Computed values

compound & case & theory & remark & result \\
\hline
the reactant complex of the gas-phase protolysis WO2Cl2 + PH3 → WO2(PH2)Cl + HCl & singlet & PW6B95-D3(BJ)//ωB97X-D3(BJ) & not checked against measurements & H(298 K) − ΣH(free reactants, 298 K) -29.5 kJ mol⁻¹ \\
bare zinc-blende ZnS(110) & surface Zn atom (bonded to 3 S, and to Cl of the adsorbate; 2.2 Å below the adsorbate-free surface's top heavy atom) beside reacted SiCl4 (split into Cl3Si (on S and Zn) and Cl (on Zn)), θ = 0.82 nm⁻² & HSE06 ΔSCF on r²SCAN+rVV10 geometries & its lab check passed, but had no case like this; other products may be lower & EB(Zn 2p3/2) − EB(substrate Zn 2p3/2) 0.30 eV \\
O vacancy close to the interface between SiO2 and 4H-SiC(1-100) & 0.4 Å deep in the a-SiO2 layer measured from interface 1, bonded to 2 Si & r²SCAN & one site in one model; the same calculation in HSE06 missed its lab check & U_eff = E(q+1) + E(q−1) − 2E(q) at q = +1 -0.38 eV \\
TiN(111), with a full layer of NH in the places of the next N & reaction N-Ti(C5H5)(NMe2)2* + NH3 → N-Ti(C5H5)(NH2)(NMe2)* + HNMe2 (co-reactant's ligand exchange; following N-H* + TiCp(NMe2)3 → N-Ti(C5H5)(NMe2)2* + HNMe2; the grafted Ti is bonded to one N of the surface), 0.93 nm² cell & transition-state theory on rev-vdW-DF2//r²SCAN+rVV10 & r2SCAN+rVV10 missed its lab check on barriers; a higher saddle may lie on the way & base-10 logarithm of the rate constant (s⁻¹) at 300 °C, with the adsorbed state as the initial state 1.9; base-10 logarithm of the rate constant (s⁻¹) at 400 °C, with the adsorbed state as the initial state 3.3 \\